Computed values

Compound, Space group, Case, Theory, Result, observed
YAu3Zn2, "P-3m1, #164", -, DFT (r2SCAN), density 12.11 g/cm³; energy above competing phases 16 meV/atom; cohesive energy 3.45 eV/atom; states at Fermi level 0.36 per eV per atom, -
CoNi4Sb4Te, "Cmcm, #63", -, DFT (r2SCAN), density 8.66 g/cm³; energy above competing phases 36 meV/atom; cohesive energy 3.78 eV/atom; states at Fermi level 0.48 per eV per atom, -
BaYAgTe3, "Cmcm, #63", -, DFT (r2SCAN), density 6.04 g/cm³; energy above competing phases -26 meV/atom; cohesive energy 4.13 eV/atom, -
Ni2PtAl2Si, "P-3m1, #164", -, DFT (r2SCAN), density 8.75 g/cm³; energy above competing phases 150 meV/atom; cohesive energy 5.10 eV/atom; states at Fermi level 0.29 per eV per atom, -
Ba3Sc2Cu6Pb2O5, "Pmm2, #25", -, DFT (r2SCAN), density 7.25 g/cm³; energy above competing phases 71 meV/atom; cohesive energy 4.94 eV/atom; states at Fermi level 0.18 per eV per atom, -
WB2, "R-3m, #166", NM calculation, DFT (r2SCAN), density 12.26 g/cm³; cohesive energy 7.11 eV/atom; states at Fermi level 0.309 per eV per atom, WB2 (hexagonal): density = 12.75 g/cm³
Zr3N2Se2, R-3m, -, DFT (r2SCAN), density 6.31 g/cm³; energy above competing phases 155 meV/atom; cohesive energy 6.18 eV/atom; states at Fermi level 0.26 per eV per atom, -
SrTh3Al8, Pmmn, -, DFT (r2SCAN), density 5.72 g/cm³; energy above competing phases 24 meV/atom; cohesive energy 4.46 eV/atom; states at Fermi level 0.32 per eV per atom, -
Sc2MgN, "R-3m, #166", -, DFT (r2SCAN), density 3.01 g/cm³; energy above competing phases 46 meV/atom; cohesive energy 4.71 eV/atom; states at Fermi level 0.49 per eV per atom, -
BiIn2O3F3, "Pnma, #62", -, r2SCAN+rVV10, density 7.06 g/cm³; energy above competing phases 62 meV/atom; cohesive energy 4.30 eV/atom, -
Sc6CoTe2, "P-62m, #189", -, r2SCAN+rVV10, density 5.03 g/cm³; energy above competing phases -7 meV/atom; cohesive energy 4.63 eV/atom; states at Fermi level 0.95 per eV per atom, -
Ti3Ge7WTcF32, "Cm, #8", -, r2SCAN+U+rVV10, density 4.01 g/cm³; energy above competing phases 66 meV/atom, -
Ag2CdSnSe2S2, "P21, #4", -, r2SCAN+rVV10, density 5.39 g/cm³; energy above competing phases 15 meV/atom; cohesive energy 3.25 eV/atom, -
Ba2PtH4, "I4/mmm, #139", -, r2SCAN+rVV10, density 6.60 g/cm³; energy above competing phases 2 meV/atom; cohesive energy 3.55 eV/atom, -
1T-ZrTe2, -, -, r2SCAN+rVV10, density 6.20 g/cm³; energy above competing phases -72 meV/atom; cohesive energy 4.72 eV/atom; states at Fermi level 0.20 per eV per atom, "density = 6.38 g/cm³, cohesive energy = 4.58 eV per atom (heats of formation)"
ZrOs2Si2, "Pbcm, #57", -, DFT (r2SCAN), density 11.73 g/cm³; energy above competing phases 49 meV/atom; cohesive energy 6.90 eV/atom; states at Fermi level 0.32 per eV per atom, -
Nd4Si2O7Te2S, "I41/amd, #141", -, DFT (r2SCAN), density 6.15 g/cm³; energy above competing phases 38 meV/atom, -
Ta2Te2O11, "C2/c, #15", -, DFT (r2SCAN), density 7.47 g/cm³; energy above competing phases 3 meV/atom; cohesive energy 5.38 eV/atom, -
CaMgSi, "P63/mmc, #194", -, DFT (r2SCAN), density 2.23 g/cm³; cohesive energy 3.23 eV/atom; states at Fermi level 0.106 per eV per atom, -
CsCuMo3O10, Pnma, -, r2SCAN+U, density 4.91 g/cm³; energy above competing phases 10 meV/atom, -
Sr7Cu16CdO24, "P2/m, #10", -, r2SCAN+U, density 5.65 g/cm³; energy above competing phases 27 meV/atom, -
Ba2PdO2Cl2, I4/mmm, -, r2SCAN+rVV10, density 5.64 g/cm³; energy above competing phases 26 meV/atom; cohesive energy 4.81 eV/atom; states at Fermi level 0.36 per eV per atom, -
Rb2Rh4SiAs3, "Amm2, #38", -, DFT (r2SCAN), density 6.11 g/cm³; energy above competing phases 25 meV/atom; cohesive energy 4.35 eV/atom; states at Fermi level 0.17 per eV per atom, -
PbMg2O4, "Fd-3m, #227", -, DFT (r2SCAN), density 6.37 g/cm³; energy above competing phases -1 meV/atom; cohesive energy 4.64 eV/atom, -
MnBe, "Pm-3m, #221", -, DFT (r2SCAN), density 5.24 g/cm³; energy above competing phases 40 meV/atom; cohesive energy 3.65 eV/atom; states at Fermi level 0.31 per eV per atom, -
ZrGa, I41/amd, -, revTPSS, density 7.09 g/cm³; states at Fermi level 0.51 per eV per atom, -
ZnGe2S3, "Imm2, #44", -, DFT (r2SCAN), density 3.50 g/cm³; energy above competing phases 92 meV/atom; cohesive energy 3.43 eV/atom, -
AgAlSiTe4, "I-4, #82", -, r2SCAN+rVV10, density 5.26 g/cm³; energy above competing phases -7 meV/atom; cohesive energy 3.38 eV/atom, -
ScVC2, R-3m, -, DFT (r2SCAN), density 4.77 g/cm³; energy above competing phases 81 meV/atom; cohesive energy 6.54 eV/atom; states at Fermi level 0.18 per eV per atom, -
CaRh5P3, "P4/nmm, #129", -, DFT (r2SCAN), density 7.73 g/cm³; cohesive energy 5.29 eV/atom; states at Fermi level 0.27 per eV per atom, -
TlIn2GaO5, "P63/mmc, #194", -, DFT (r2SCAN), density 8.13 g/cm³; energy above competing phases 52 meV/atom; cohesive energy 4.33 eV/atom, -
Co2VSn, Fm-3m, -, DFT (r2SCAN), density 8.95 g/cm³; energy above competing phases -2 meV/atom; cohesive energy 4.43 eV/atom; states at Fermi level 0.91 per eV per atom, -